With DFT-r2SCAN, we obtain for amorphous Y0.56Si0.44Ox (remark: a learned potential made the glass) a DC dielectric constant of 12.8.

With DFT-r2SCAN, we obtain for amorphous HfScOx (Hf:Sc = 91:9) (remark: a learned potential made the glass) a DC dielectric constant of 19.7.

Calculations on amorphous Si0.68Mg0.26P0.06Ox with DFT-r2SCAN (remark: a learned potential made the glass) yield a DC dielectric constant of 5.36.

With DFT-r2SCAN, we obtain for amorphous Ta0.58Hf0.42Ox (remark: a learned potential made the glass) a DC dielectric constant of 17.2.

Calculations on amorphous silicon-carbon (52 at.% Si and 48 at.% C, mass density 2.292 g cm⁻³) with DFT-r2SCAN (remark: a learned potential made the glass) yield a DC dielectric constant of 12.5.

With DFT-r2SCAN, we obtain for amorphous Si0.59Mg0.3Y0.06B0.05Ox (remark: a learned potential made the glass) a DC dielectric constant of 6.70.

Calculations on amorphous Al0.58B0.34Si0.08Ox with DFT-r2SCAN (remark: a learned potential made the glass) yield a DC dielectric constant of 6.39.

With DFT-r2SCAN, we obtain for amorphous Ge–Se–S (5 at.% Ge, 63 at.% Se and 32 at.% S) (remark: a learned potential made the glass) a DC dielectric constant of 7.10.